Calculated properties

When CaZn2O3 (space group P3m1) is calculated with GW (G0W0@PBE), the theoretical band-gap energy is 2.33 eV.
When Cu2TiSe2Te (space group Imm2) (+3% biaxial strain in the (001) plane) is calculated with r2SCANh, the theoretical band-gap energy is 1.03 eV.
When orthorhombic Co2Pt2NiAl5 (space group No. 38) (+1.2% axial strain in the [010] direction) is calculated with HSE06, the theoretical band-gap energy is 0.00 eV.
We ran v2-sregTM on rhombohedral Mn2S3 (space group No. 167) and found that its theoretical band-gap energy is 0.00 eV.
When orthorhombic Cs2AgAuS2 (space group No. 51) is calculated with HISS+SOC, the theoretical band-gap energy is 1.21 eV.
When tetragonal V2Mn (space group No. 139) is calculated with HSE06, the theoretical band-gap energy is 0.00 eV.
We ran MS-PBEl on trigonal Ta2WSiC4 (space group No. 156) and found that its theoretical band-gap energy is 0.00 eV.
When monoclinic AuCuIn2Se2Te2 (space group No. 5) (cell parameters taken from AgCuIn2Se2Te2) is calculated with HSE06, the theoretical band-gap energy is 0.26 eV.
When anosovite-type Ta3N5 (+3% axial strain in the [100] direction) is calculated with HSE06@PBE, the theoretical band-gap energy is 2.30 eV.
We ran PBEsol on tetragonal CaMnSb2 (space group No. 129) and found that its theoretical band-gap energy is 0.00 eV.
We ran SOGGA on monoclinic Pb3Sn3Se4Te2 (space group No. 12) ([010]–[001] shear strain: +4.5%) and found that its theoretical band-gap energy is 0.00 eV.
When hexagonal PbTiTeO6 (space group No. 188) is calculated with r2SCAN, the theoretical band-gap energy is 1.98 eV.
We ran HSE06 on rhombohedral ordered MgSe0.125Te0.875 (space group No. 160) and found that its theoretical band-gap energy is 2.88 eV.
We ran HISS on orthorhombic RuPd4CoSi3 (space group No. 38) and found that its theoretical band-gap energy is 0.00 eV.
When tetragonal Rb2LiAuH6 (space group No. 139) (-0.5% axial strain in the [100] direction) is calculated with RS-DDH, the theoretical band-gap energy is 4.42 eV.
When rhombohedral BaIrRh2In4 (space group No. 166) (+4.5% biaxial strain parallel to (11-20)) is calculated with HSE06, the theoretical band-gap energy is 0.00 eV.
We ran HSE06 on MgCd2Zn2O5 (space group I-4m2) (+1.6% biaxial strain in the (001) plane, other dimensions held) and found that its theoretical band-gap energy is 1.90 eV.
We ran TASK on orthorhombic Ge2H6Cl5SeTa (space group No. 36) and found that its theoretical band-gap energy is 3.28 eV.
When tetragonal LaNiRuGe2 (space group No. 119) is calculated with HSE12, the theoretical band-gap energy is 0.00 eV.
We ran r2SCANh on NaTaI6 (space group C2/m) (-2% biaxial strain in the (010) plane) and found that its theoretical band-gap energy is 1.75 eV.
We ran HSE06 on MgCd4S4Te (space group R3m) and found that its theoretical band-gap energy is 0.84 eV.
We ran MGGAC on hexagonal TaW4ZrN6 (space group No. 187) (cell parameters taken from TaW4MoN6) and found that its theoretical band-gap energy is 0.00 eV.
We ran GW (G0W0@r2SCAN) on orthorhombic Ga4BPAs4 (space group No. 44) (-1% biaxial strain parallel to (100)) and found that its theoretical band-gap energy is 0.87 eV.
When RaSnH6 (space group R-3) is calculated with HSE06, the theoretical band-gap energy is 2.38 eV.
We ran HSE06 on rhombohedral MgFe2TaO6 (space group No. 146) (remark: not the ground state) and found that its theoretical band-gap energy is 1.27 eV.
We ran HSE06 on Li3PTe2S2 (space group Pc) and found that its theoretical band-gap energy is 2.16 eV.
When trigonal NaSrLaBr6 (space group No. 143) is calculated with HSE03, the theoretical band-gap energy is 4.94 eV.
We ran r2SCAN+rVV10 on Ba3Ta2CrO9 (space group P-3m1) (+1% uniaxial strain along [0001]) and found that its theoretical band-gap energy is 0.00 eV.
When tetragonal Li2InBS4 (space group No. 82) is calculated with HSE06, the theoretical band-gap energy is 4.19 eV.
We ran HSE06+D3 on AsCl3 (space group R-3) (at 1.5 GPa) and found that its theoretical band-gap energy is 4.73 eV.
When tetragonal Ta5MoSi4 (space group No. 83) is calculated with PBEsol, the theoretical band-gap energy is 0.00 eV.
We ran PBEsol+U on orthorhombic HMnOI (space group No. 36) and found that its theoretical band-gap energy is 1.33 eV.